Simulation summary

Calculations on Mn3Nb6O11 (manganese niobium oxide) (P-3m1, No. 164) (start: r²SCAN) with DFT (r2SCAN) yield a r²SCAN bandgap before the G₀W₀ correction of 0.59 eV.